Simulation summary

Mn_Ni at the Σ5 (310)[001] STGB of CsCl-type NiAl, one Ni atom replaced by solute per 0.78 nm² of GB, 1.2 Å from the boundary plane
functional: r2SCAN
remark: not checked against measurements
impurity segregation energy with respect to a substitutional lattice site in bulk NiAl (negative if bound): -0.64 eV